DFT results

SnSi2Ge3 (Imm2) by DFT (LDA) (remark: doubtful: it includes the strain energy of another functional's geometry) -> formation energy from the elements 0.1 eV atom⁻¹
MoGeC2 (P3m1, #156) by PET-OMat-S (machine-learned potential) -> formation energy from the elements 0.5 eV atom⁻¹
Li3SbO4 (I4/mmm, #139) by MACE-MPA-0 (machine-learned potential) -> formation energy from the elements -1.9 eV atom⁻¹
MgZn2HgSe4 (Pmm2, #25) by MACE-MPA-0 (machine-learned potential) -> formation energy from the elements -0.7 eV atom⁻¹
TiO2 (P3221, #154) by MACE-MPA-0 (machine-learned potential) -> formation energy from the elements -3.2 eV atom⁻¹ [experiment: TiO2 (rutile, P42/mnm): formation enthalpy = -945 kJ/mol (298.15 K)]
AlB2N2P (Cm, #8) by r²SCAN+rVV10 -> formation energy from the elements -0.6 eV atom⁻¹
InGaAlN3 (P21, #4) by DFT (LDA) -> formation energy from the elements -0.9 eV atom⁻¹
Ge5Sn (I-4m2) by MACE-MPA-0 (machine-learned potential) -> formation energy from the elements 0.0 eV atom⁻¹